DFT results

compound	symmetry	system	functional	calculated direct band gap [eV]
Bi1 S3 Sb1	-	freestanding sheet, in-plane εxx = εyy = +1.5%	LDA	1.147
Hf1 O4 Si1	#65	-	GW (G₀W₀@PBE)	3.687
cubic perovskite CaZrO3	-	under 1.5 GPa pressure	HSE06@PBE	5.661
Al2 N3 Y1	#156	-	HSE06	3.855